Relaxed structures from a DFT study of a vacancy of B next to interstitial H in BN (F-43m)

They can include metastable forms, forms that only their symmetry keeps from distorting, and reference structures, such as a clean host or a free molecule. Many lattices were held, and may come from another functional. Learned potentials proposed many of the starting structures, and made any amorphous part.

A supercell with the defect (47 B, 1 H and 48 N atoms, charge -2), relaxed in r2SCAN:
96
Lattice="7.2196 -3.6098 3.6098 7.2196 -1.8049 -5.4147 0 9.0245 -1.8049" pbc="T T T"
N 6.319 6.318 -6.315
B 7.219 1.809 -5.412
B 9.025 3.614 -5.406
B 7.225 5.419 -5.414
B 5.41 7.216 -5.409
N 8.12 -0.899 -4.517
N 6.314 0.905 -4.512
N 9.905 0.924 -4.518
N 8.121 2.709 -4.503
N 11.73 2.706 -4.51
N 6.32 4.516 -4.508
N 9.913 4.493 -4.505
N 4.516 6.311 -4.505
N 8.128 6.314 -4.516
B 10.851 -0.025 -3.651
B 10.864 -3.575 -3.575
B 9.039 -1.802 -3.614
B 7.213 0.001 -3.615
B 5.411 1.803 -3.615
B 9.019 1.805 -3.612
B 12.633 1.8 -3.609
B 7.218 3.608 -3.606
B 10.825 3.608 -3.603
B 5.422 5.417 -3.606
B 9.028 5.408 -3.605
B 3.62 7.226 -3.596
N 6.319 -0.905 -2.708
N 9.935 -0.906 -2.72
N 13.587 -0.852 -2.661
N 4.51 0.902 -2.709
N 8.121 0.9 -2.709
N 11.737 0.903 -2.708
N 6.316 2.707 -2.705
N 9.926 2.699 -2.7
N 4.514 4.518 -2.711
N 8.122 4.502 -2.703
N 11.73 4.487 -2.684
N 2.713 6.321 -2.703
N 6.324 6.301 -2.723
N 11.669 -2.776 -2.628
B 12.597 -3.59 -1.828
B 7.226 -1.809 -1.804
B 10.851 -1.843 -1.832
B 5.413 0.001 -1.794
B 9.035 -0.017 -1.818
B 12.638 0.003 -1.803
B 3.601 1.811 -1.807
B 7.21 1.793 -1.796
B 10.833 1.797 -1.806
B 1.796 3.614 -1.807
B 5.406 3.615 -1.806
B 9.025 3.603 -1.798
B 3.618 5.43 -1.795
B 7.22 5.416 -1.805
B 1.819 7.235 -1.794
N 9.912 -2.717 -0.883
N 4.52 -0.895 -0.899
N 8.144 -0.907 -0.926
N 11.736 -0.903 -0.903
N 2.689 0.909 -0.922
N 6.314 0.899 -0.904
N 9.931 0.9 -0.905
N 0.897 2.717 -0.908
N 4.508 2.731 -0.925
N 8.122 2.702 -0.897
N 2.707 4.521 -0.904
N 6.317 4.511 -0.902
N 9.93 4.501 -0.895
N 0.914 6.329 -0.901
N 4.521 6.322 -0.895
B 10.825 -3.617 0.002
B 5.449 -1.768 0.034
B 9.018 -1.816 -0.005
B 3.642 0.039 0.03
B 7.195 -0.036 0.018
B 10.83 -0.004 -0.005
B 1.798 1.815 -0.013
B 5.378 1.782 0.019
B 9.023 1.8 0.006
B 3.602 3.613 -0.004
B 7.213 3.608 0.006
B 5.412 5.428 0.002
N 6.395 -0.966 0.835
N 4.449 0.984 0.832
N 8.133 -2.729 0.9
N 2.717 -0.892 0.907
N 9.923 -0.899 0.896
N 8.124 0.905 0.904
N 6.318 2.709 0.906
N 8.123 4.513 0.905
B 9.022 -3.605 1.801
B 7.19 -1.782 1.768
B 7.226 1.813 1.808
H 5.768 0.344 2.141
N 6.312 -2.707 2.704
B 7.212 -3.599 3.603

A supercell with the defect (47 B, 1 H and 48 N atoms, charge -2), relaxed in HSE06:
96
Lattice="7.2196 -3.6098 3.6098 7.2196 -1.8049 -5.4147 0 9.0245 -1.8049" pbc="T T T"
N 6.32 6.317 -6.315
B 7.22 1.808 -5.411
B 9.024 3.613 -5.407
B 7.225 5.419 -5.414
B 5.411 7.216 -5.408
N 8.12 -0.899 -4.517
N 6.314 0.904 -4.512
N 9.905 0.924 -4.517
N 8.121 2.709 -4.503
N 11.731 2.706 -4.51
N 6.32 4.516 -4.508
N 9.913 4.493 -4.505
N 4.516 6.311 -4.505
N 8.128 6.314 -4.515
B 10.849 -0.022 -3.65
B 10.861 -3.578 -3.575
B 9.039 -1.802 -3.614
B 7.213 0.001 -3.615
B 5.411 1.803 -3.615
B 9.019 1.806 -3.612
B 12.633 1.8 -3.609
B 7.218 3.608 -3.606
B 10.826 3.608 -3.603
B 5.421 5.417 -3.607
B 9.028 5.408 -3.605
B 3.62 7.226 -3.596
N 6.319 -0.905 -2.708
N 9.935 -0.906 -2.719
N 13.588 -0.851 -2.66
N 4.51 0.902 -2.709
N 8.121 0.9 -2.709
N 11.737 0.903 -2.708
N 6.316 2.707 -2.706
N 9.926 2.699 -2.7
N 4.514 4.518 -2.711
N 8.122 4.502 -2.703
N 11.73 4.487 -2.684
N 2.713 6.321 -2.703
N 6.323 6.301 -2.723
N 11.666 -2.778 -2.626
B 12.597 -3.593 -1.826
B 7.226 -1.809 -1.804
B 10.849 -1.843 -1.829
B 5.413 0.001 -1.794
B 9.036 -0.016 -1.818
B 12.637 0.003 -1.803
B 3.601 1.81 -1.807
B 7.211 1.794 -1.797
B 10.833 1.798 -1.806
B 1.796 3.614 -1.807
B 5.407 3.615 -1.807
B 9.025 3.604 -1.798
B 3.618 5.429 -1.795
B 7.22 5.416 -1.805
B 1.819 7.235 -1.794
N 9.911 -2.716 -0.883
N 4.52 -0.895 -0.899
N 8.144 -0.906 -0.926
N 11.736 -0.903 -0.902
N 2.689 0.908 -0.922
N 6.314 0.899 -0.904
N 9.931 0.9 -0.905
N 0.897 2.716 -0.908
N 4.508 2.731 -0.925
N 8.122 2.703 -0.898
N 2.706 4.521 -0.904
N 6.317 4.511 -0.902
N 9.93 4.502 -0.895
N 0.914 6.329 -0.901
N 4.52 6.322 -0.895
B 10.825 -3.617 0.002
B 5.449 -1.771 0.031
B 9.017 -1.815 -0.003
B 3.64 0.039 0.028
B 7.198 -0.035 0.015
B 10.83 -0.004 -0.005
B 1.798 1.814 -0.012
B 5.378 1.785 0.016
B 9.023 1.8 0.005
B 3.603 3.613 -0.004
B 7.213 3.608 0.006
B 5.413 5.427 0.002
N 6.397 -0.968 0.833
N 4.447 0.986 0.83
N 8.133 -2.729 0.901
N 2.717 -0.893 0.907
N 9.923 -0.899 0.897
N 8.124 0.905 0.904
N 6.317 2.71 0.906
N 8.123 4.513 0.905
B 9.022 -3.606 1.801
B 7.193 -1.784 1.769
B 7.226 1.814 1.808
H 5.769 0.345 2.142
N 6.312 -2.707 2.705
B 7.212 -3.599 3.603

A supercell with the defect (47 B, 1 H and 48 N atoms, charge -2), relaxed in PBEsol:
96
Lattice="7.2196 -3.6098 3.6098 7.2196 -1.8049 -5.4147 0 9.0245 -1.8049" pbc="T T T"
N 6.32 6.317 -6.315
B 7.218 1.809 -5.413
B 9.024 3.613 -5.407
B 7.224 5.418 -5.414
B 5.411 7.216 -5.408
N 8.121 -0.899 -4.516
N 6.315 0.904 -4.511
N 9.906 0.923 -4.517
N 8.121 2.709 -4.503
N 11.731 2.706 -4.51
N 6.32 4.516 -4.508
N 9.914 4.495 -4.506
N 4.517 6.311 -4.505
B 10.862 -3.577 -3.576
B 9.039 -1.802 -3.614
B 7.214 0.001 -3.614
B 10.851 -0.023 -3.648
B 5.411 1.803 -3.615
B 9.019 1.806 -3.612
B 12.633 1.8 -3.609
B 7.218 3.609 -3.607
B 10.826 3.609 -3.604
B 5.421 5.417 -3.607
B 9.028 5.41 -3.605
B 3.62 7.226 -3.596
N 8.128 -2.71 -2.71
N 6.319 -0.904 -2.707
N 9.935 -0.905 -2.719
N 13.584 -0.856 -2.665
N 4.511 0.903 -2.708
N 8.122 0.901 -2.708
N 11.737 0.903 -2.709
N 6.317 2.707 -2.706
N 9.927 2.7 -2.7
N 4.514 4.518 -2.711
N 8.122 4.503 -2.703
N 11.731 4.489 -2.684
N 2.713 6.321 -2.703
N 6.322 6.302 -2.722
N 11.672 -2.772 -2.63
B 12.599 -3.591 -1.826
B 7.226 -1.808 -1.803
B 10.85 -1.84 -1.83
B 5.413 0.001 -1.794
B 9.036 -0.014 -1.818
B 12.638 0 -1.806
B 3.602 1.81 -1.806
B 7.211 1.795 -1.797
B 10.834 1.798 -1.806
B 1.797 3.614 -1.806
B 5.408 3.615 -1.806
B 9.026 3.605 -1.799
B 3.618 5.429 -1.795
B 7.22 5.417 -1.805
B 1.818 7.235 -1.794
N 9.912 -2.715 -0.883
N 4.52 -0.895 -0.898
N 8.144 -0.905 -0.924
N 11.736 -0.903 -0.902
N 2.691 0.908 -0.92
N 6.315 0.9 -0.903
N 9.931 0.9 -0.904
N 0.897 2.715 -0.907
N 4.509 2.73 -0.924
N 8.122 2.704 -0.898
N 2.707 4.52 -0.903
N 6.317 4.512 -0.902
N 9.931 4.502 -0.895
N 0.914 6.328 -0.901
N 4.52 6.323 -0.895
B 10.826 -3.616 0.002
B 5.447 -1.77 0.033
B 9.017 -1.814 -0.002
B 3.641 0.037 0.029
B 7.197 -0.032 0.017
B 10.83 -0.004 -0.004
B 1.799 1.814 -0.011
B 5.381 1.784 0.018
B 9.023 1.801 0.006
B 3.603 3.612 -0.003
B 7.213 3.608 0.006
B 5.413 5.427 0.003
N 6.392 -0.962 0.839
N 4.453 0.981 0.835
N 8.132 -2.728 0.902
N 2.717 -0.893 0.907
N 9.923 -0.899 0.897
N 8.125 0.905 0.904
N 6.318 2.709 0.905
N 8.123 4.513 0.905
B 9.023 -3.606 1.802
B 7.192 -1.783 1.772
B 7.224 1.811 1.809
H 5.749 0.324 2.121
N 6.313 -2.707 2.706
B 7.213 -3.599 3.604

A supercell with the defect (47 B, 1 H and 48 N atoms, charge -2), relaxed in RPBE:
96
Lattice="7.2196 -3.6098 3.6098 7.2196 -1.8049 -5.4147 0 9.0245 -1.8049" pbc="T T T"
N 6.32 6.317 -6.315
B 7.218 1.808 -5.413
B 9.024 3.613 -5.407
B 7.224 5.418 -5.414
B 5.411 7.216 -5.409
N 8.12 -0.899 -4.516
N 6.314 0.904 -4.512
N 9.906 0.923 -4.517
N 8.12 2.709 -4.504
N 11.731 2.706 -4.51
N 6.32 4.516 -4.508
N 9.914 4.495 -4.506
N 4.516 6.311 -4.505
B 10.863 -3.576 -3.576
B 9.039 -1.802 -3.614
B 7.213 0.001 -3.615
B 10.851 -0.024 -3.649
B 5.411 1.803 -3.615
B 9.019 1.806 -3.612
B 12.633 1.8 -3.61
B 7.218 3.608 -3.607
B 10.826 3.609 -3.604
B 5.421 5.417 -3.607
B 9.028 5.409 -3.605
B 3.62 7.226 -3.596
N 8.128 -2.71 -2.71
N 6.319 -0.905 -2.707
N 9.935 -0.905 -2.719
N 13.583 -0.856 -2.665
N 4.51 0.902 -2.708
N 8.121 0.9 -2.708
N 11.736 0.902 -2.709
N 6.317 2.707 -2.706
N 9.926 2.7 -2.701
N 4.513 4.518 -2.711
N 8.122 4.503 -2.703
N 11.731 4.489 -2.685
N 2.713 6.321 -2.703
N 6.322 6.302 -2.722
N 11.674 -2.77 -2.633
B 12.598 -3.59 -1.827
B 7.225 -1.808 -1.803
B 10.851 -1.841 -1.831
B 5.413 0.001 -1.794
B 9.035 -0.015 -1.818
B 12.637 0.001 -1.805
B 3.602 1.81 -1.806
B 7.211 1.794 -1.797
B 10.833 1.798 -1.806
B 1.797 3.614 -1.807
B 5.408 3.615 -1.806
B 9.025 3.604 -1.799
B 3.618 5.429 -1.795
B 7.219 5.417 -1.805
B 1.819 7.235 -1.794
N 9.912 -2.715 -0.884
N 4.52 -0.895 -0.898
N 8.143 -0.905 -0.924
N 11.735 -0.903 -0.903
N 2.691 0.908 -0.92
N 6.315 0.9 -0.903
N 9.93 0.9 -0.905
N 0.897 2.715 -0.907
N 4.509 2.73 -0.924
N 8.122 2.703 -0.898
N 2.707 4.52 -0.904
N 6.317 4.512 -0.902
N 9.931 4.502 -0.895
N 0.913 6.328 -0.901
N 4.52 6.323 -0.896
B 10.825 -3.616 0.001
B 5.447 -1.769 0.034
B 9.017 -1.814 -0.003
B 3.642 0.037 0.03
B 7.196 -0.033 0.018
B 10.83 -0.004 -0.005
B 1.799 1.814 -0.012
B 5.38 1.783 0.018
B 9.023 1.8 0.005
B 3.603 3.612 -0.004
B 7.213 3.608 0.006
B 5.413 5.427 0.002
N 6.389 -0.96 0.841
N 4.455 0.979 0.837
N 8.132 -2.728 0.901
N 2.717 -0.893 0.907
N 9.923 -0.899 0.897
N 8.124 0.905 0.904
N 6.317 2.709 0.905
N 8.123 4.513 0.905
B 9.022 -3.606 1.802
B 7.191 -1.782 1.771
B 7.224 1.812 1.808
H 5.759 0.334 2.131
N 6.313 -2.706 2.705
B 7.212 -3.599 3.603
